DFT results

Sn6AsTe3S2 (space group C2/m), (010) surface, 6.4 Å film by HSE06 → theoretical VBM–CBM gap 0.0 eV
DySI (space group Pmmn) by HISS (remark: not the ground state; doubtful) → theoretical VBM–CBM gap 3.6 eV